{"compound": "Zr2TiN4", "space_group": "Amm2", "method": "r²SCAN", "calculated E_gap [eV]": 0.00}
{"compound": "RuNb2O7", "space_group": "P2_12_12", "method": "r²SCAN+rVV10", "calculated E_gap [eV]": 0.00}
{"compound": "PaSb", "space_group": "R-3m", "method": "r²SCAN+rVV10", "calculated E_gap [eV]": 0.00}
{"compound": "FeCoRhSbAs4", "space_group": "P2_1/c", "method": "r²SCAN+rVV10", "calculated E_gap [eV]": 0.00}
{"compound": "LaRhO3", "space_group": "Pnma", "method": "HSE", "calculated E_gap [eV]": 2.15, "observed": "band gap = 1.35 eV"}
{"compound": "Fe2OCl4", "space_group": "P2_1/m", "method": "r²SCAN+U+rVV10", "calculated E_gap [eV]": 1.54}
{"compound": "Mg2Be2ON2", "space_group": "R-3m", "method": "HSE", "calculated E_gap [eV]": 5.48}
{"compound": "AuBS2", "space_group": "I-42d", "method": "HSE", "calculated E_gap [eV]": 2.50}
{"compound": "Rb7TlGe7SiTe12", "space_group": "P1", "method": "HSE", "calculated E_gap [eV]": 2.03}
{"compound": "RbSrSi2NH6F22", "space_group": "P1", "method": "GW (G0W0 from r²SCAN)", "calculated E_gap [eV]": 10.90}
{"compound": "Zr2O", "space_group": "Pnnm", "method": "r²SCAN", "calculated E_gap [eV]": 0.00}
{"compound": "double perovskite Ca2CrOsO6", "method": "r²SCAN", "calculated E_gap [eV]": 0.84}
{"compound": "TlFeO(CO3)", "space_group": "Pca2_1", "method": "HSE", "calculated E_gap [eV]": 3.28}
{"compound": "P2O5", "space_group": "P2_1/m", "method": "r²SCAN+rVV10", "calculated E_gap [eV]": 5.81, "observed": "P2O5 (amorphous): optical gap = 8.6 eV (UV absorption edge)"}
{"compound": "RhZrSbSe5", "space_group": "P-1", "method": "r²SCAN+rVV10", "calculated E_gap [eV]": 0.67}
{"compound": "BiI2F", "space_group": "P-3m1", "method": "HSE", "calculated E_gap [eV]": 1.78}